C12H10Cl2HgN2O4 in P-1 by SCAN -> calculated minimum vertical band gap 2.729 eV
K₂CdGeSe₄ in No. 82 by LAK -> calculated minimum vertical band gap 2.309 eV
NaLiBeGeSe4 in I-4, +1% uniaxial strain along [001], other dimensions held by r²SCAN -> calculated minimum vertical band gap 2.736 eV
CaAu2SiS4 in I222 by HSE -> calculated minimum vertical band gap 3.095 eV
LuHO₂ in No. 11 by HSEsol -> calculated minimum vertical band gap 5.487 eV
HgAsP in No. 160 by r²SCAN -> calculated minimum vertical band gap 1.553 eV
KIrSe₂ in No. 166, keeping the KIrS₂ lattice by evGW@r²SCAN -> calculated minimum vertical band gap 2.201 eV
BaHfPb2O6 in P4mm by AM05 -> calculated minimum vertical band gap 1.141 eV
Ba₄TaNbO₉ in No. 158 by HSE -> calculated minimum vertical band gap 5.146 eV
strontium pyroniobate in No. 36 by vdW-DF -> calculated minimum vertical band gap 2.868 eV [observed: band gap = 3.9 eV (layered perovskite)]
C₅H₈NO₃PS in No. 14, at 1.5 GPa by DD-r²SCANH -> calculated minimum vertical band gap 5.327 eV
Ag₂HfCl₆ in No. 148 by evGW@r²SCAN -> calculated minimum vertical band gap 6.201 eV
SnGeO₄, sheet by r²SCAN -> calculated minimum vertical band gap 3.759 eV
layered lithium niobite, +3% uniaxial strain parallel to [11̄00] by r²SCAN -> calculated minimum vertical band gap 1.532 eV
epsilon-bismuth(III) oxide by HSE12 -> calculated minimum vertical band gap 3.588 eV [observed: Bi2O3 (β, tetragonal, P-421c): band gap = 2.58 eV]
Li₂CdTe₂ in No. 11, at 1 GPa by GW (G₀W₀@HSE06) -> calculated minimum vertical band gap 1.961 eV
hafnium tungstate in No. 164 by HSEsol -> calculated minimum vertical band gap 5.068 eV
BaAg₂SnSe₃Te in No. 1, -2% biaxial strain parallel to (001) by HSE -> calculated minimum vertical band gap 1.142 eV, E(ε) − E(0) 3.559 meV/atom, avg. in-plane stress (+ = tension) -0.917 GPa
GeBiSe₃ in No. 148 by evGW@r²SCAN -> calculated minimum vertical band gap 1.308 eV
In₂AlP₃ in No. 8 by GGA-PBEsol -> calculated minimum vertical band gap 1.315 eV
InBiSe2 in R3m, +1.5% uniaxial strain along [1-100], other dimensions held by HSE -> calculated minimum vertical band gap 0.665 eV, hole effective mass (harmonic mean over directions) 0.274 m_0
In₃Ga₄AlN₈ in No. 6 by evGW0@r²SCAN -> calculated minimum vertical band gap 1.769 eV, median photon energy hν for optical transitions 7.805 eV
Tl2CdPbS4 in I-42m by GGA-PBEsol -> calculated minimum vertical band gap 0.496 eV
TiSnS4 in P-4m2 by evGW@r²SCAN -> calculated minimum vertical band gap 1.845 eV
LiVPtHg in F-43m by TM -> calculated minimum vertical band gap 0.556 eV
Bi₂Ge₃O₉ in No. 176, +1.5% biaxial (0001) strain at constant perpendicular cell length by r²SCAN -> calculated minimum vertical band gap 3.656 eV
Hg3ZnS2Se2 in Cmm2, -1% uniaxial strain along [100] by r²SCANh -> calculated minimum vertical band gap 0.587 eV
C₂₀H₁₆ in No. 2, at 4.5 GPa by HSE06+D3 -> calculated minimum vertical band gap 3.576 eV, hole effective mass (harmonic mean over directions) 2.378 m_0
BeCd4S5 in I-4, +0.75% biaxial strain in the (001) plane by HSE -> calculated minimum vertical band gap 2.576 eV, hole effective mass (harmonic mean over directions) 0.421 m_0, E(ε) − E(0) 0.424 meV/atom, avg. in-plane stress (+ = tension) 0.507 GPa
CdAl2O4 in P21/m, +2% biaxial strain in the (001) plane by HSE -> calculated minimum vertical band gap 4.319 eV
CoTeCl in No. 11 by B3LYP -> calculated minimum vertical band gap 2.287 eV
SnPt₂S₃Se₃ in No. 156, -0.8% biaxial strain parallel to (0001) by HSE06+D3 -> calculated minimum vertical band gap 1.709 eV, hole effective mass (harmonic mean over directions) 1.468 m_0, E(ε) − E(0) 1.762 meV/atom, avg. in-plane stress (+ = tension) -1.575 GPa